Simulation summary

Si₂₈B₆P₄O₇₅ glass (a borophosphosilicate with Si, B and P in the atomic proportions 14:3:2), reaction P=O + H2 → P(H)-OH of one molecule with one P=O bond, at one 1.46 Å bond picked as typical, with the attacked P bonded to 4 O, and the double bond's O to 1 P by rev-vdW-DF2 on r2SCAN+rVV10 geometries (remark: not checked against measurements; the glass is a bond-switching model) => energy of the molecular precursor state relative to the gas-phase molecule plus the empty glass -0.07 eV
amorphous SiO2 of ordinary density, built by bond switching, reaction Si-O + H2 → Si-H + H-O of one molecule with one Si-O bond, at one 1.61 Å bond picked as typical, with the attacked Si bonded to 4 O, and the leaving O to 2 Si at an angle of 146° to the bond by r2SCAN+rVV10 (remark: not checked against measurements; the glass is a bond-switching model) => energy of the molecular precursor state relative to the gas-phase molecule plus the empty glass 0.08 eV
amorphous phase of Hf₂Si₂O₅N₂, reaction Si-O + NH3 → Si-NH2 + H-O of one molecule with one Si-O bond, one typical scissile bond of 1.59 Å, first coordination shell of the attacked Si: 4 O, of the leaving O: 1 Si and 1 Hf subtending 129° by rev-vdW-DF2 on r2SCAN+rVV10 geometries (remark: not checked against measurements; a learned potential made the glass; other bonds change too; the search is unsure in glasses with a metal) => energy of the molecular precursor state relative to the gas-phase molecule plus the empty glass 1.44 eV
amorphous Na2Si2O5, reaction Si-O + HF → Si-F + H-O of one molecule with one Si-O bond, at one 1.57 Å bond picked for a low transition state, with the attacked Si bonded to 4 O, and the leaving O to 1 Si and 3 Na at angles of 94°, 99° and 127° to the bond by r2SCAN+rVV10 (remark: not checked against measurements; a learned potential made the glass; other bonds change too; the search is unsure in glasses with a metal) => energy of the molecular precursor state relative to the gas-phase molecule plus the empty glass -0.85 eV
amorphous ZnSnO3, reaction Zn-O + H2O → Zn-OH + H-O of one molecule with one Zn-O bond, at one 2 Å bond picked for a low transition state, with the attacked Zn bonded to 4 O, and the leaving O to 2 Zn and 1 Sn at angles of 97° and 125° to the bond by r2SCAN+rVV10 (remark: not checked against measurements; a learned potential made the glass; other bonds change too; the search is unsure in glasses with a metal; includes a lasting rearrangement of the glass) => energy of the molecular precursor state relative to the gas-phase molecule plus the empty glass -0.38 eV
amorphous phase of HfSiO₄, reaction Si-O + CH3OH → Si-OCH3 + H-O of one molecule with one Si-O bond, for one representative 1.62 Å Si–O bond, attacked Si coordinated by 4 O, leaving O by 2 Si, Si–O–Si angle 133° by r2SCAN on r2SCAN+rVV10 geometries (remark: not checked against measurements; a learned potential made the glass; the search is unsure in glasses with a metal) => energy of the molecular precursor state relative to the gas-phase molecule plus the empty glass 1.40 eV
glassy phosphosilicate network of composition Si₃₂P₄O₇₄ with 0.125 P atoms per Si, reaction P=O + H2 → P(H)-OH of one molecule with one P=O bond, one 1.45 Å P=O double bond chosen for a low-energy product, attacked P bonded to 4 O, the doubly bonded O bonded to 1 P by r2SCAN on r2SCAN+rVV10 geometries (remark: not checked against measurements; the glass is a bond-switching model) => energy of the molecular precursor state relative to the gas-phase molecule plus the empty glass -0.01 eV
Si₄₀O₄₀N₁₈C₁₀H₁₄ model of amorphous SiOCN with 11 at.% hydrogen, reaction Si-N + CH3OH → Si-OCH3 + H-N of one molecule with one Si-N bond, a single 1.74 Å bond taken as typical, Si under attack has 2 Si–O and 2 Si–N bonds, leaving N bridges 3 Si with angles of 107° and 124° to the attacked bond by PBE0-D3(BJ) on r2SCAN+rVV10 geometries (remark: not checked against measurements; the glass is a bond-switching model) => energy of the molecular precursor state relative to the gas-phase molecule plus the empty glass -0.73 eV
amorphous phase of GeSe, reaction Ge-Se + H2O → Ge-OH + H-Se of one molecule with one Ge-Se bond, attack on the Ge of an GeSe3 unit at one 2.52 Å bond chosen for a low saddle point, leaving Se shared by 2 Ge with a bridging angle of 89° by rev-vdW-DF2 on r2SCAN+rVV10 geometries (remark: not checked against measurements; a learned potential made the glass) => energy of the molecular precursor state relative to the gas-phase molecule plus the empty glass -0.35 eV
amorphous phase of InGaZnO₄, reaction In-O + H2S → In-SH + H-O of one molecule with one In-O bond, for one 2.19 Å In–O linkage taken as typical, its attacked In having 6 bonds to O and its outgoing O bridging 4 In at 108°, 112° and 139° to the linkage by r2SCAN+rVV10 (remark: not checked against measurements; a learned potential made the glass; other bonds change too; the search is unsure in glasses with a metal) => energy of the molecular precursor state relative to the gas-phase molecule plus the empty glass 2.30 eV
hydrogenated amorphous silicon, with 10% H (modelled as H12Si108), reaction Si-Si + CH3OH → Si-OCH3 + H-Si of one molecule with one Si-Si bond, at one 2.43 Å bond picked for a low product, with the attacked Si bonded to 4 Si, and the leaving Si to 4 Si at angles of 62°, 91° and 119° to the bond by r2SCAN+rVV10 (remark: not checked against measurements; a learned potential made the glass; some cells of the glass have a lower form) => energy of the molecular precursor state relative to the gas-phase molecule plus the empty glass 1.51 eV
amorphous phase of GeSe₂, reaction Se-Se + HBr → Se-Br + H-Se of one molecule with one Se-Se bond, at a representative 2.35 Å bond whose attacked Se binds 1 Se and 1 Ge and whose leaving Se binds 1 Se and 1 Ge at 91° to the bond by r2SCAN+rVV10 (remark: not checked against measurements; a learned potential made the glass; includes a lasting rearrangement of the glass) => energy of the molecular precursor state relative to the gas-phase molecule plus the empty glass -0.27 eV
amorphous phase of GeS₂, reaction S-S + CH3OH → S-OCH3 + H-S of one molecule with one S-S bond, at a representative 2.05 Å bond whose attacked S binds 1 S and 1 Ge and whose leaving S binds 1 S and 1 Ge at 93° to the bond by rev-vdW-DF2 on r2SCAN+rVV10 geometries (remark: not checked against measurements; a learned potential made the glass) => energy of the molecular precursor state relative to the gas-phase molecule plus the empty glass -0.27 eV
hydrogenated a-SiCN containing 21 atom % H (Si₄₆N₃₂C₂₆H₂₈ supercell), reaction Si-C + HCl → Si-Cl + H-C of one molecule with one Si-C bond, at one 1.96 Å bond picked for a low transition state and as typical, with the attacked Si bonded to 2 N and 2 C, and the leaving C to 1 H and 3 Si at angles of 106°, 114° and 120° to the bond by r2SCAN on r2SCAN+rVV10 geometries (remark: not checked against measurements; the glass is a bond-switching model; this glass's gap and easiest reactions may be those of defects) => energy of the molecular precursor state relative to the gas-phase molecule plus the empty glass -0.27 eV
amorphous phase of Ta₂O₅, reaction Ta-O + CH3OH → Ta-OCH3 + H-O of one molecule with one Ta-O bond, bond selected as typical, Ta–O distance 2.11 Å, first shell of 6 O for the attacked Ta and 3 Ta for the leaving O, Ta–O–Ta angles involving the bond 104°, 127° by r2SCAN+rVV10 (remark: not checked against measurements; a learned potential made the glass; other bonds change too; the search is unsure in glasses with a metal; includes a lasting rearrangement of the glass) => energy of the molecular precursor state relative to the gas-phase molecule plus the empty glass 1.30 eV
amorphous SiBCN with 8% H (modelled as Si28B24N54C8H10), reaction B-C + HBr → B-Br + H-C of one molecule with one B-C bond, at one 1.61 Å bond picked for a low transition state and for a low product, with the attacked B bonded to 2 N and 1 C, and the leaving C to 4 B at angles of 109°, 111° and 118° to the bond by r2SCAN+rVV10 (remark: not checked against measurements; the glass is a bond-switching model; this glass's gap and easiest reactions may be those of defects) => energy of the molecular precursor state relative to the gas-phase molecule plus the empty glass -0.76 eV
hydrogenated a-C containing 36 atom % H (C₉₆H₅₄ supercell), reaction C=C + HBr → C(Br)-CH of one molecule with one C=C bond, at one 1.34 Å bond picked as typical, with the attacked C bonded to 1 H and 2 C, and the double bond's other C to 3 C at angles of 114° and 123° to the bond by PBE0-D3(BJ) on r2SCAN+rVV10 geometries (remark: not checked against measurements; the glass is a bond-switching model; other bonds change too; the molecule is no longer intact at the start) => energy of the molecular precursor state relative to the gas-phase molecule plus the empty glass 0.22 eV
amorphous WO3, reaction W-O + H2O → W-OH + H-O of one molecule with one W-O bond, at one 1.69 Å bond picked as typical, with the attacked W bonded to 5 O, and the leaving O to 1 W by rev-vdW-DF2 on r2SCAN+rVV10 geometries (remark: not checked against measurements; a learned potential made the glass; its cells are open ones, with large voids; the search is unsure in glasses with a metal) => energy of the molecular precursor state relative to the gas-phase molecule plus the empty glass -0.55 eV
amorphous SiO_x (x = 1.75) in a supercell of composition Si₄₀O₇₀, reaction Si-O + H2 → Si-H + H-O of one molecule with one Si-O bond, single site selected for low ETS, d(Si–O) = 1.65 Å, θ(Si–O–Si) = 146°, attacked Si bonded to 2 O + 2 Si, leaving O to 2 Si by rev-vdW-DF2 on r2SCAN+rVV10 geometries (remark: not checked against measurements; the glass is a bond-switching model) => energy of the molecular precursor state relative to the gas-phase molecule plus the empty glass -0.10 eV